{"formula": "monoclinic lead hafnate (PbHfO3)", "sg": "P21/m, #11", "xc": "HSE06", "lattice parameter a [Å]": 5.389, "unit cell dimension b [Å]": 3.450, "c lattice constant [Å]": 8.327, "volumetric mass density [g/cm³]": 9.534, "mean nearest-neighbour (NN) spacing [Å]": 2.145, "conventional-cell β [deg]": 102.6}
{"formula": "Ta3W3Mo", "sg": "R3m", "xc": "r²SCAN", "density of states within about 0.4 eV of the Fermi energy [states/eV per atom]": 0.591}
{"formula": "tetragonal Ga2Mg", "sg": "I4/mmm, #139", "xc": "r2SCAN+SOC", "density of states within about 0.2 eV of the Fermi energy [states/eV per atom]": 0.359, "average Fermi velocity [10⁵ m/s]": 11.99}
{"formula": "cubic calcium fluoride", "observed": "band gap = 12.0 eV (approximate value)", "xc": "HSE06", "calculated largest energy gap near the Fermi level [eV]": 9.351, "calculated electronic gap between occupied and empty levels [eV]": 9.351}
{"formula": "orthorhombic Al4PAs3", "sg": "Pmn21, #31", "case": "Be on the Al site (Be_Al) (site 3 of 4), 1-in-16 replacement", "xc": "r²SCAN", "substitution energy [eV]": 1.78}
{"formula": "monoclinic Ni2Ba6S3O5", "sg": "C2, #5", "xc": "PBEsol", "magnetic moment per atom [μ_B/atom]": 0.25}
{"formula": "cubic ZnIrMnTi", "sg": "F-43m, #216", "case": "(110)-oriented surface, 8.5 Å slab", "xc": "r2SCAN+rVV10", "remark": "doubtful", "workfunction [eV]": 4.66}
{"formula": "orthorhombic Ti2NiO5", "sg": "Cmcm, #63", "xc": "HISS", "largest on-site spin moment [μ_B]": 1.759}
{"formula": "tetragonal Ni2CeSi2", "sg": "I4/mmm, #139", "case": "(100)-oriented surface, 8.0 Å slab", "xc": "PBEsol", "workfunction [eV]": 3.88}
{"formula": "tetragonal Ni3GeS4", "sg": "I-42m, #121", "case": "Al on the Ni site (Al_Ni) (site 1 of 2), 1-in-12 replacement", "xc": "r²SCAN", "remark": "doubtful: it includes the strain energy of another functional's geometry", "substitution energy [eV]": -1.09}
{"formula": "NaAlSi", "sg": "P4/nmm", "case": "neutral Al-on-Na antisite, 24-atom cell", "xc": "LDA", "density of states within about 0.4 eV of the Fermi energy [states/eV per atom]": 0.213}
{"formula": "A15 PdV3", "case": "Pt on the vanadium site (Pt_V), 1-in-24 replacement", "xc": "PBEsol", "substitution energy [eV]": -0.94}
{"formula": "VSnS4", "sg": "P21/c", "case": "(001) surface, 9.3 Å film", "xc": "PBEsol+SOC", "workfunction [eV]": 4.79}
{"formula": "trigonal In5BN3P3", "sg": "P3m1, #156", "xc": "PET-MAD-S 1.6 (machine-learned potential)", "C44 [GPa]": 31.52, "ν_VRH": 0.326}
{"formula": "tetragonal Co5Ir4", "sg": "I4/mmm, #139", "case": "(110)-oriented surface, 11.0 Å slab", "xc": "optPBE-vdW", "magnetic moment per atom [μ_B/atom]": 0.88}
{"formula": "monoclinic Zr2Hf3S6Te4", "sg": "Cm, #8", "xc": "rVV10", "volume [A^3/atom]": 26.7}
{"formula": "monoclinic TaZrHfTiSe8", "sg": "Cm, #8", "xc": "r2SCAN+D3(BJ)", "volumetric mass density [g/cm³]": 6.635, "mean nearest-neighbour (NN) spacing [Å]": 2.593, "lattice parameter a [Å]": 13.87, "unit cell dimension b [Å]": 3.633, "c lattice constant [Å]": 12.63, "conventional-cell β [deg]": 117.3}
{"formula": "monoclinic Pd5Pt", "sg": "C2/m, #12", "case": "(100)-oriented surface, 4.5 Å slab", "xc": "LDA", "remark": "doubtful: it includes the strain energy of another functional's geometry", "surface energy γ [J/m2]": 2.09}
{"formula": "hexagonal RhLa2As2", "sg": "P63/mmc, #194", "case": "Ru on the Rh site (Ru_Rh), 1-in-6 replacement", "xc": "r²SCAN", "density of states within about 0.4 eV of the Fermi energy [states/eV per atom]": 0.454}
{"formula": "tetragonal Ga4Pd3IrCa2", "sg": "P-4m2, #115", "case": "neutral Ir on the Pd site (Ir_Pd) (4-fold site), 30-atom supercell, referenced to the pure elements", "xc": "PET-OMAD-S (machine-learned potential)", "ΔEf [eV]": 0.55}
{"formula": "AlNiRhY2", "case": "(100)-oriented slab, about 8 Å thick, orientation given in the ordered crystal's axes, with zinc in place of the outermost aluminum", "xc": "HSE06", "remark": "doubtful: this k-mesh is coarse for a metal", "workfunction [eV]": 3.42}
{"formula": "Mg4Y5Ag", "sg": "P4/mmm", "case": "Hf substituting for Y (site 3 of 3), 1 in 20", "xc": "r2SCAN+SOC", "density of states within about 0.4 eV of the Fermi energy [states/eV per atom]": 0.937}
{"formula": "monoclinic Pd4SrBa3Te4", "sg": "C2, #5", "xc": "optB88-vdW", "remark": "doubtful: it includes the strain energy of another functional's geometry", "mixing energy relative to BaPdTe and SrPdTe in the I41md structure [meV per atom]": 4.984}
{"formula": "hexagonal AlGaLa", "sg": "P63/mmc, #194", "case": "Ge on the Ga site (Ge_Ga), 1-in-8 replacement", "xc": "PBEsol", "density of states within about 0.4 eV of the Fermi energy [states/eV per atom]": 0.635}